Calculated properties

cubic rubidium tantalum chloride (RbTaCl6) (space group F-43m), temperature: 600, doping: 21 / r²SCAN / conductivity mass for n-type doping of 10²¹ cm⁻³ at 600 K: 3.85 m₀ / Fermi surface complexity factor at an electron concentration of 10²¹ cm⁻³ and 600 K: 1.1 / best-axis power factor S²σ at optimal electron doping at 600 K for a relaxation time of 10 fs: 24.4 μW/(cm K²) / hole transport effective mass at 600 K and a carrier density of 10²¹ cm⁻³: 2.75 m₀ / p-type Fermi surface complexity factor Nv*K* (10²¹ cm⁻³, 600 K): 2.2 / peak thermoelectric power factor (PF) for holes along the most favourable axis at 600 K with a constant relaxation time of 10 fs: 39.2 μW/(cm K²)
orthorhombic BeBrCl (space group Cmc21) / r2SCAN, of the electrons alone, at long wavelengths / refractive index anisotropy (Δn): 0.093 / refraction index: 1.747
cubic ytterbium yttrium antimonide (Yb2Y2Sb3) (space group I213) / a learned potential, quasi-harmonic to first order, on a structure that the potential relaxed and DFT didn't / MLIP-predicted CLTE at T = 300 K, averaged over the three axes: 13.2 10⁻⁶/K / mean linear thermal expansion coefficient from 300 to 1000 K predicted by a machine-learning potential: 13.4 10⁻⁶/K / average Grüneisen parameter at 300 K from a machine-learning potential: 1.56 / αV KT (300 K, ML potential): 2.25 MPa/K / a-axis CTE at 300 K (MLIP): 13.2 10⁻⁶/K / b-axis CTE at 300 K (ML potential): 13.2 10⁻⁶/K
tetragonal AgInGeSe4 (space group I-4) / r²SCAN / high-frequency dielectric constant: 7.64 / lowest zone-center optical phonon frequency: 46 1/cm / maximum zone-center phonon frequency with LO-TO splitting: 285 1/cm
monoclinic GeH2·NH3·H2O (space group P21/c) / r2SCAN+rVV10 / total magnetic moment per atom: 0.00 μB/atom
cubic sodium lithium aluminum fluoride (Na2LiAlF6) (space group Fm-3m) / r²SCAN / high-frequency dielectric constant: 1.90
orthorhombic Ta3O7F (space group Amm2) / r2SCAN+rVV10 / total (electronic + ionic) dielectric constant: 119.7
Zr3AlC (space group Cmcm) / r²SCAN / crystal density: 5.70 g/cm³ / E_compound − E_competing phases: 2 meV/atom / cohesive energy per atom: 6.34 eV per atom / N(EF): 0.67 per eV per atom
tetragonal Cs3MgI4Br (space group I4/mcm) / r2SCAN+rVV10 / total magnetic moment per atom: 0.00 μB/atom
tetragonal silver iron gallium telluride (AgFe2GaTe4) (space group I-42m) / HSE / calculated band-gap energy: 1.90 eV
hexagonal intermetallic LaMgTl (space group P-62m) / r²SCAN / calculated band-gap energy: 0.00 eV
orthorhombic Li3Pd3InGa2Ge3 (space group Pbam) / r²SCAN / mean atomic volume: 16.2 Å³ per atom